Simulation summary

We ran r2SCAN on orthorhombic BiSrO2Br in #63 and found that its minimum bismuth–oxygen bond distance d_min is 2.20 Å, its minimum strontium–oxygen bond distance d_min is 2.49 Å and its minimum strontium–bromine bond distance d_min is 3.38 Å. We ran r2SCAN+U on trigonal SnFe2Sr3O9 in #164 and found that its minimum iron–oxygen bond distance d_min is 1.92 Å, its minimum tin–oxygen bond distance d_min is 2.02 Å and its minimum strontium–oxygen bond distance d_min is 2.74 Å.